orthorhombic Li₂SnS₃ (Imm2, #44) by PBEsol → v_t (polycrystal) 2.104 km/s, θ_D^el 252.0 K
orthorhombic MoSbAs (Cmc2₁, #36) by PBEsol (remark: without LO-TO splitting) → highest optical phonon frequency at Γ 259 cm-1
tetragonal Sr₂SeH₂ (I4/mmm, #139) by LDA (remark: doubtful) → hole effective mass m_h* harmonically averaged over directions 0.888 m₀
rhombohedral ScInAl₂N₄ (R3̄m, #166), at 5 gigapascals by SOGGA → cell volume per atom 9.8 Å³ per atom
InAl4P3Bi2 (R3m), on the lattice of InAl4P3Sb2 by HSE06 → calculated E_gap 0.49 eV
rhombohedral Ba₂CuSi (R3m, #160) by LDA → mean density of states in a window of roughly ±0.2 eV centred on E_F 0.689 states/eV per atom, ⟨v_F⟩ 3.595 10⁵ m/s
monoclinic InGaAl₄N₆ (Cm, #8) by vdW-DF-cx (remark: doubtful: it includes the strain energy of another functional's geometry) → formation energy from the elements -1.22 eV per atom
trigonal TiReSSe₃ (P3m1, #156) by BEEF-vdW → magnetic moment 0.15 μB per atom
rhombohedral InAlO₃ (R3m, #160), (112̄0) plane strained biaxially by -3.6%, remaining dimensions unchanged by r2SCAN0 → calculated E_gap 5.59 eV
monoclinic Mg₄InGaSb₂N₈ (Pm, #6) by r2SCAN (remark: without LO-TO splitting) → highest optical phonon frequency at Γ 726 cm-1
Li6Br2I3Cl (P1) by PET-OMat-S+D3(BJ) (machine-learned potential) → v_t (polycrystal) 1.371 km/s, θ_D^el 154.6 K
trigonal TlSiS₃ (P3̄1m, #162) by rVV10 (remark: without LO-TO splitting) → highest optical phonon frequency at Γ 492 cm-1